## MoNb5 (space group Cmmm), -3.6% uniaxial strain along [010]
PBEsol results
D(E) averaged from about 0.2 eV below to about 0.2 eV above E_F: 1.152 states/eV per atom
uniaxial stress (+ tensile, − compressive): -2.838 GPa

## ordered Sr0.5Ca1.5Ga (space group P4mm)
OFR2 results
remark: doubtful
D(E) averaged from about 0.2 eV below to about 0.2 eV above E_F: 0.676 states/eV per atom

## Co4AgNb (space group F-43m)
r²SCAN results
D(E) averaged from about 0.2 eV below to about 0.2 eV above E_F: 1.020 states/eV per atom
degree of spin polarisation around E_F: -59.17 %
highest spin moment of any atom: 1.772 μB

## CaCu4In (space group F-43m), -1.5% uniaxial strain along [001]
HSE03 results
D(E) averaged from about 0.2 eV below to about 0.2 eV above E_F: 0.409 states/eV per atom
energy relative to the unstrained structure: 0.906 meV per atom
uniaxial stress (+ tensile, − compressive): -1.212 GPa